Calculated properties

crystal, space group, system, method, result
orthorhombic MgHg2Zn2Te5, No. 20, -, revPBE0, computed smallest direct gap 1.774 eV
rhombohedral LiLuS2, No. 166, "(0001) biaxial strain, ε = -1.5%", HSE06, "computed smallest direct gap 4.181 eV; hole mass (harmonic mean over directions) 0.591 m_e; energy relative to the unstrained cell 4.172 meV/atom; mean in-plane stress, positive in tension -2.341 GPa"
Ca2Ga2O5, Ima2, -, HSEsol, computed smallest direct gap 3.855 eV
tetragonal Ba2ZrS2Te2, No. 139, under uniaxial strain of -3% in the [001] direction, r2SCAN, computed smallest direct gap 0.225 eV
InSbO4, Cmmm, -, HSE12s, computed smallest direct gap 2.833 eV
trigonal Bi4As2Se3, No. 164, under uniaxial strain of +0.75% in the [1-100] direction, r2SCAN+D4, computed smallest direct gap 0.592 eV
monoclinic C8H18N2Te4, No. 12, "(100) biaxial strain, ε = -0.75%", HSE06+D3(BJ), computed smallest direct gap 1.772 eV; hole mass (harmonic mean over directions) 0.977 m_e
monoclinic C28Cl14O6, No. 14, -, HSE06+D3(BJ), computed smallest direct gap 1.391 eV